First-principles data

crystal; functional; remark; segregation energy from the same defect in bulk CuAl2 (negative if bound) [eV]
diffusion of the pair of substitutional Cl and a vacancy on Al sites along the (211) twin boundary in θ-CuAl2; DFT (PBEsol); not checked against measurements; -0.55